Calculated properties

## β-Si3N4 (P63/m), Ta on Si's site, charge 0, spin 1/2, about Cs symmetry, nucleus: N with 2 Si at 1.72 Å and 1 Ta at 2.01 Å, 2.01 Å from the atom with the most spin
PBEsol on HSE06 geometries results
a_iso(¹⁴N): -1.78 MHz
b(¹⁴N) in A∥ = a + 2b: 2.03 MHz
¹⁴N nuclear quadrupole coupling constant: -1.44 MHz
net spin within the atom's Voronoi cell: 0.051 electrons

## GaN, vacancy–arsenic complex (V(Ga)–As(N)), charge -2, spin 1/2, about Cs symmetry, nucleus: N with 3 Ga at 1.87 to 1.88 Å, 2.77 Å from the atom with the most spin, mean of 3 alike
DD-PBE0 on HSE06 geometries results
a_iso(¹⁴N): 21.2 MHz
b(¹⁴N) in A∥ = a + 2b: 5.91 MHz
¹⁴N nuclear quadrupole coupling constant: -1.61 MHz
net spin within the atom's Voronoi cell: 0.119 electrons